{"formula": "monoclinic HfO2", "sg": "P21/c", "case": "N at the O position neighboring Ca at the Hf position, charge +1, at a 3-fold site of O, C1 symmetry, local vibrational mode: the only one, mainly a stretch of O-N", "xc": "PBEsol at r2SCAN's lattice", "remark": "its lab check passed, but had no case like this", "harmonic frequency [cm^-1]": 1359}
{"formula": "Rh(CH2CHCH2)2(CH2CCH2) adsorbate on Si-terminated RhSi(011) with the MnP structure (lattice axes b < a < c)", "xc": "RPBE//rev-vdW-DF2", "remark": "the same calculation in rev-vdW-DF2 missed its lab check", "formation energy relative to Rh(s), CH4(g) and H2(g) [eV]": 11.26}